Within r²SCAN, purple gold in Fm-3m, No. 225 (fluorite structure, (001)[110] shear, other stress components relaxed) (remark: past the first instability in r2SCAN) is found to have a separation of the neighboring aluminum atoms pulled apart most when sheared to 28% strain of 3.424 Å. zirconium trialuminide in I4/mmm, No. 139 (D0₂₃ type, shear strain on (001) along [110], other five stress components kept at zero) was studied in r²SCAN, where its separation of the neighboring aluminum atoms pulled apart most when sheared to 17.5% strain equals 3.195 Å, its separation of the neighboring aluminum atoms pulled apart most when sheared to 19.2% strain equals 3.244 Å, its separation of the neighboring aluminum atoms pulled apart most when sheared to 21% strain equals 3.299 Å and its separation of the neighboring aluminum atoms pulled apart most when sheared to 24.5% strain equals 3.462 Å. Within r²SCAN, scandium trialuminide in Pm-3m, No. 221 (L1_2, 2 GPa constant triaxial tension, additional tensile load along [111], other stress components relaxed, stress and strain referenced to the state under hydrostatic tension) is found to have a spacing of the Al-Al neighbours stretched most by the load at 0% strain in tension of 2.908 Å, a spacing of the Al-Al neighbours stretched most by the load at 1% strain in tension of 2.926 Å, a spacing of the Al-Al neighbours stretched most by the load at 2.5% strain in tension of 2.954 Å, a spacing of the Al-Al neighbours stretched most by the load at 5% strain in tension of 3.000 Å, a spacing of the Al-Al neighbours stretched most by the load at 7.5% strain in tension of 3.047 Å and a spacing of the Al-Al neighbours stretched most by the load at 10% strain in tension of 3.096 Å.